{"formula": "SnGe4STe4", "sg": "R3m", "xc": "SCAN", "mean electron mass [m_e]": 0.26}
{"formula": "ordered MoS1.5Te0.5", "case": "2D sheet", "xc": "DFT (PBEsol)", "mean electron mass [m_e]": 0.76}
{"formula": "2H-SnS2", "sg": "P-3m1", "case": "2D sheet, 4-layer stack", "xc": "PBE+D3(BJ)", "mean electron mass [m_e]": 0.39}
{"formula": "4H-PbI2", "case": "2D sheet, 3-layer stack", "xc": "PBEsol+D3(BJ)", "mean electron mass [m_e]": 0.25}
{"formula": "Co4SbAs3S4", "sg": "R3", "xc": "DFT (PBEsol)", "mean electron mass [m_e]": 3.44}
{"formula": "Ga3Al2PSb2As2", "sg": "Cm", "xc": "DFT (PBEsol)", "mean electron mass [m_e]": 0.06}
{"formula": "Fe2SbAsS2", "sg": "P2_1", "xc": "r2SCAN meta-GGA", "mean electron mass [m_e]": 4.34}
{"formula": "GaScO3", "sg": "R32", "xc": "DFT (PBEsol)", "mean electron mass [m_e]": 0.44}
{"formula": "r-BN", "sg": "R3m", "xc": "DFT-LDA", "mean electron mass [m_e]": 0.50}
{"formula": "ordered PbGe0.5Si1.5C3", "sg": "P31m", "xc": "DFT (PBE)", "mean electron mass [m_e]": 0.42}
{"formula": "Sb2Te3", "sg": "R-3m", "case": "2D sheet, 3-layer stack", "xc": "revPBE+D3", "mean electron mass [m_e]": 0.09}
{"formula": "ZrSnSSe3", "sg": "Cm", "xc": "PBE+D3(BJ)", "mean electron mass [m_e]": 0.79}
{"formula": "ordered W0.5Mo0.5Se1.5Te0.5", "sg": "Pmn2_1", "case": "2D sheet, 2-layer stack", "xc": "PBE+D3(BJ)", "remark": "doubtful", "mean electron mass [m_e]": 0.56}
{"formula": "ScAlIn2O6", "sg": "R3", "xc": "DFT (PBEsol)", "mean electron mass [m_e]": 0.30}
{"formula": "ScIn2Al2GaN6", "sg": "Cm", "xc": "DFT (PBE)", "mean electron mass [m_e]": 0.21}
{"formula": "BiSbSTe2", "case": "2D sheet", "xc": "vdW-DF2", "mean electron mass [m_e]": 0.11}
{"formula": "BeZnGe2As2P2", "sg": "C2", "xc": "mBJ", "remark": "doubtful", "mean electron mass [m_e]": 0.51}
{"formula": "BaSrHfTiO6", "sg": "Pmmm", "xc": "vdW-DF-cx", "mean electron mass [m_e]": 0.61}
{"formula": "ThTe3", "sg": "P21/m", "case": "sheet, 1 layer", "xc": "r²SCAN+D3(BJ)", "remark": "doubtful", "mean electron mass [m_e]": 0.27}
{"formula": "GeS2", "sg": "P4_2/nmc", "case": "2D sheet, 3-layer stack", "xc": "PBE+D3(BJ)", "mean electron mass [m_e]": 0.24}
{"formula": "Hf2SnSiO8", "sg": "I-4m2", "xc": "DFT (PBE)", "mean electron mass [m_e]": 0.57}
{"formula": "Ba4H3FCl4", "sg": "I-42m", "xc": "DFT (PBE)", "mean electron mass [m_e]": 0.60}
{"formula": "ordered Ta1.5Nb0.5O5", "sg": "Pm", "xc": "DFT (PBE)", "remark": "doubtful", "mean electron mass [m_e]": 1.42}
{"formula": "ordered Hf0.5Zr0.5Si0.5Ge0.5O4", "sg": "I-4m2", "xc": "DFT-LDA", "remark": "doubtful", "mean electron mass [m_e]": 1.85}
{"formula": "Sn3S2Se4", "sg": "C2/m", "xc": "r²SCAN+D3(BJ)", "mean electron mass [m_e]": 0.36}
{"formula": "ScBiSb2Se3Te3", "sg": "Pm", "xc": "revTPSS", "remark": "doubtful", "mean electron mass [m_e]": 0.40}
{"formula": "ordered InSe0.5S0.5", "sg": "R3m", "xc": "DFT-LDA", "mean electron mass [m_e]": 0.09}
{"formula": "LaYTa2O8", "sg": "C2", "xc": "DFT (PBEsol)", "mean electron mass [m_e]": 1.35}
{"formula": "ordered Sn0.125Ge0.375Si0.5C", "sg": "R3m", "xc": "DFT (PBEsol)", "mean electron mass [m_e]": 0.33}
{"formula": "ordered Pb2Hf0.5Ti0.5SnO6", "sg": "I4mm", "xc": "LAK", "remark": "doubtful", "mean electron mass [m_e]": 1.11}
{"formula": "ordered Al0.5In0.5P0.5Sb0.5", "sg": "Cm", "xc": "DFT (PBEsol)", "mean electron mass [m_e]": 0.06}
{"formula": "ordered Sn0.1Ge0.1Si0.8C", "sg": "P1", "xc": "PBE+D3(BJ)", "remark": "doubtful", "mean electron mass [m_e]": 0.29}